Simulation summary

TaW2S5Se (space group Cm), P substituting for S (site 3 of 3), 20% P
functional: LDA
density of states within about 0.4 eV of the Fermi energy: 0.528 states/eV per atom

TaMo4 (space group I4/mmm), Nb substituting for Mo (8-fold site), 1 in 20
functional: r²SCAN+rVV10
remark: doubtful: the average over energy may be far from the value at the Fermi level itself, and can even change the other way
density of states within about 0.4 eV of the Fermi energy: 0.432 states/eV per atom

Zr3TiAu4In8 (space group #139)
functional: r2SCAN
density of states within about 0.4 eV of the Fermi energy: 0.433 states/eV per atom
energy relative to the composition-weighted average of TiAuIn2 and ZrAuIn2 in their P4/mmm forms: 4.117 meV atom⁻¹

Hf4Se7Te (space group #156), V_Hf⁰ (site 3 of 4), 36-atom simulation cell
functional: r²SCAN+D3(BJ)
density of states within about 0.4 eV of the Fermi energy: 0.293 states/eV per atom